Calculated properties

trigonal In₂AlP₂As (P3m1), +1% biaxial strain in the (0001) plane by GFN1-xTB (tight binding) → volume 24.7 Å³/atom
cubic CaLaAuCu (F-43m) by HSE06 → calculated band gap 0.00 eV